1. GdYO2 [R3m], +2% biaxial strain in the (0001) plane, other dimensions held: DFT-PBE mean nearest-neighbour (NN) spacing 2.310 Å, minimum first-shell distance around Gd 2.368 Å, maximum first-shell bond length around gadolinium 2.400 Å
2. In₂CTe [R3m], +2% biaxial strain in the (0001) plane, other dimensions held: DFT-PBEsol mean nearest-neighbour (NN) spacing 2.381 Å, minimum first-shell distance around In 2.180 Å, maximum first-shell bond length around indium 2.348 Å
3. Ba₂SrTi₃O₉ [Amm2], +2.4% biaxial strain in the (001) plane, other dimensions held: DFT-PBEsol mean nearest-neighbour (NN) spacing 2.062 Å, minimum first-shell distance around Sr 2.608 Å, maximum first-shell bond length around strontium 2.901 Å
4. Pb₂GeGa₅ [P3m1], on the lattice of Sn2GeGa5: DFT-r2SCAN mean nearest-neighbour (NN) spacing 2.752 Å, average distance from the Pb site to its first coordination shell 3.207 Å
5. B2 LuIr, +1% biaxial strain in the (001) plane, other dimensions held: DFT-r2SCAN mean nearest-neighbour (NN) spacing 2.914 Å, minimum first-shell distance around Ir 2.914 Å, maximum first-shell bond length around iridium 2.914 Å
6. Sc₃In₂AlN₆ [P3m1], +1.5% biaxial strain in the (0001) plane, other dimensions held: DFT-PBEsol mean nearest-neighbour (NN) spacing 2.240 Å, minimum first-shell distance around N 2.150 Å, maximum first-shell bond length around nitrogen 2.343 Å
7. Ga₂GeSiO₇ [Cm], on the lattice of In2GeSiO7: DFT-PBE mean nearest-neighbour (NN) spacing 1.776 Å, average nearest-neighbor distance at the 6-coordinate Ga site 2.192 Å
8. ordered Sc₀.₅In₀.₅N [R3̄m], +4.5% uniaxial strain along [1-100], other dimensions held: DFT-PBE mean nearest-neighbour (NN) spacing 2.306 Å, minimum first-shell distance around N 2.285 Å, maximum first-shell bond length around nitrogen 2.418 Å